Calculated properties

| Compound | Space group | System | experimental value | Method | Result |
|---|---|---|---|---|---|
| ZnO | P42/mnm | at 3 GPa | ZnO (phase not stated) at ambient pressure: density = 5.68 g/cm³ (single crystal, hexagonal, class 6mm) | GGA-PBEsol | lattice constant a 5.469 Å; lattice constant c 3.246 Å; density 5.568 g/cm³; mean distance to the nearest neighbour 1.927 Å; shortest distance from Zn to its first shell of neighbours 1.927 Å; longest distance from Zn to its first shell of neighbours 1.999 Å |
| Cd4Mn2Se3Te3 | Pm | under biaxial strain of -3.6% in the (001) plane | - | GGA-PBE | lattice constant a 7.465 Å; lattice constant b 4.323 Å; lattice constant c 11.23 Å; density 5.404 g/cm³; mean distance to the nearest neighbour 2.644 Å; shortest distance from Te to its first shell of neighbours 2.704 Å |
| MnIrB2P2 | P1 | - | - | GGA-PBEsol | lattice constant a 3.224 Å; lattice constant b 4.155 Å; lattice constant c 5.341 Å; density 8.085 g/cm³; mean distance to the nearest neighbour 2.010 Å; shortest distance from Ir to its first shell of neighbours 2.070 Å |
| ScInAlN3 (scandium indium aluminum nitride) | Cm | under biaxial strain of -2.4% in the (001) plane | - | GGA-PBEsol | lattice constant a 17.36 Å; lattice constant b 3.292 Å; lattice constant c 5.416 Å; density 4.910 g/cm³; mean distance to the nearest neighbour 1.982 Å; shortest distance from N to its first shell of neighbours 1.881 Å |
| NiTiCl6 (nickel titanium chloride) | R3 | under biaxial strain of -3% in the (0001) plane | - | rev-vdW-DF2 | lattice constant a 5.801 Å; lattice constant c 17.31 Å; density 3.152 g/cm³; mean distance to the nearest neighbour 2.344 Å; shortest distance from Ti to its first shell of neighbours 2.342 Å; longest distance from Ti to its first shell of neighbours 2.342 Å |
| La4AgAuCu2Se8 | P2 | +1.5% uniaxial strain along [010] | - | GGA-PBEsol | lattice constant a 7.565 Å; lattice constant b 6.531 Å; lattice constant c 7.617 Å; density 7.145 g/cm³; mean distance to the nearest neighbour 2.598 Å; shortest distance from Cu to its first shell of neighbours 2.396 Å |
| ordered NbS1.5Se0.5 | P-6m2 | P-6m2 chemical order, 15% hetero-pairs | - | PBE+D3(BJ) | lattice constant a 3.333 Å; lattice constant c 24.04 Å; density 5.183 g/cm³; mean distance to the nearest neighbour 2.497 Å |
| Sn6C5Ge | P3m1 | at 2 gigapascals | - | LDA | lattice constant a 3.567 Å; lattice constant c 18.40 Å; density 6.921 g/cm³; mean distance to the nearest neighbour 2.194 Å; shortest distance from C to its first shell of neighbours 2.156 Å; longest distance from C to its first shell of neighbours 2.176 Å |
| cubic Laves phase ZrFe2 | - | - | a = 7.064 Å (C15), density = 7.614 g/cm³ (C15 Laves, polycrystal, theoretical density from lattice constant, XRD) | GGA-PBEsol | lattice constant a 6.935 Å; density 8.082 g/cm³; mean distance to the nearest neighbour 2.593 Å |
| Ta2NbN3 (tantalum niobium nitride) | P-6m2 | - | - | GGA-PBE | lattice constant a 2.952 Å; lattice constant c 8.676 Å; density 12.60 g/cm³; mean distance to the nearest neighbour 2.233 Å |
| Hf5C2N3 | I4/mmm | - | - | GGA-PBEsol | lattice constant a 3.208 Å; lattice constant c 22.72 Å; density 13.62 g/cm³; mean distance to the nearest neighbour 2.241 Å |
| EuPt4Sn4 | P63/mmc | - | - | PBE+U | lattice constant a 4.549 Å; lattice constant c 22.75 Å |
| Cs2Au2I3Cl3 | Fmm2 | -1.2% uniaxial strain along [001] | - | GGA-PBE | lattice constant a 11.53 Å; lattice constant b 12.30 Å; lattice constant c 11.20 Å; density 4.798 g/cm³; mean distance to the nearest neighbour 2.797 Å; shortest distance from Au to its first shell of neighbours 2.334 Å |
| Ta2MoC3 (tantalum molybdenum carbide) | C2/m | uniaxially strained by -1.5% along [001] | - | r²SCAN | lattice constant a 13.69 Å; lattice constant b 3.160 Å; lattice constant c 6.169 Å; density 12.61 g/cm³; mean distance to the nearest neighbour 2.199 Å; shortest distance from Ta to its first shell of neighbours 2.189 Å |
| InAlGa2O6 (indium aluminum gallium oxide) | R3 | - | - | GGA-PBEsol | lattice constant a 5.074 Å; lattice constant c 13.62 Å; density 6.186 g/cm³; mean distance to the nearest neighbour 1.936 Å |
| ordered Pt2Ge0.5Si0.5 | C2/m | - | - | GGA-PBEsol | lattice constant a 7.276 Å; lattice constant b 3.938 Å; lattice constant c 7.276 Å; density 15.38 g/cm³; mean distance to the nearest neighbour 2.456 Å; β of the conventional cell 114.1 ° |
| 2H-SnS2 | P-3m1 | at 4.5 GPa | SnS2 (CdI2 type, P-3m1) at ambient pressure: a = 3.649, c = 5.902 Å (single crystal, X-ray diffraction); SnS2 (hexagonal, P-3m1) at ambient pressure: density = 4.51 g/cm³ | PBE+D3(BJ) | lattice constant a 3.616 Å; lattice constant c 5.386 Å; density 4.977 g/cm³; mean distance to the nearest neighbour 2.556 Å; shortest distance from Sn to its first shell of neighbours 2.556 Å; longest distance from Sn to its first shell of neighbours 2.556 Å |
| ordered Sn0.5Ge0.5Se | - | nanosheet | - | GGA-PBE | lattice constant a 4.108 Å; lattice constant b 4.429 Å; mean distance to the nearest neighbour 2.625 Å; height between the outermost atoms 2.692 Å; shortest distance from Ge to its first shell of neighbours 2.548 Å; longest distance from Ge to its first shell of neighbours 2.687 Å |
| BaMnSbBi | I4/mmm | - | - | GGA-PBE | lattice constant a 4.575 Å; lattice constant c 24.22 Å; density 6.853 g/cm³; mean distance to the nearest neighbour 3.093 Å |
| Co2BO3F | Pnma | - | - | PBE+U | lattice constant a 9.519 Å; lattice constant b 3.183 Å; lattice constant c 9.513 Å |
| In2AlSb3 (indium aluminum antimonide) | P3m1 | - | - | GGA-PBE | lattice constant a 4.596 Å; lattice constant c 22.54 Å; density 5.010 g/cm³; mean distance to the nearest neighbour 2.788 Å |
| ordered Sn0.125Si0.375Ge0.5 | Amm2 | under biaxial strain of +1.2% in the (001) plane | - | r²SCAN | lattice constant a 4.067 Å; lattice constant b 8.146 Å; lattice constant c 11.28 Å; density 4.386 g/cm³; mean distance to the nearest neighbour 2.437 Å; shortest distance from Ge to its first shell of neighbours 2.390 Å |
| IrPtSi2 (iridium platinum silicide) | P21/m | under biaxial strain of +1% in the (010) plane | - | GGA-PBEsol | lattice constant a 5.475 Å; lattice constant b 3.516 Å; lattice constant c 6.094 Å; density 12.55 g/cm³; mean distance to the nearest neighbour 2.413 Å; shortest distance from Pt to its first shell of neighbours 2.449 Å |
| La2AuAgAl6 | P4mm | - | - | GGA-PBEsol | lattice constant a 4.338 Å; lattice constant c 10.94 Å; density 6.003 g/cm³; mean distance to the nearest neighbour 2.670 Å; shortest distance from Al to its first shell of neighbours 2.490 Å; longest distance from Al to its first shell of neighbours 2.702 Å |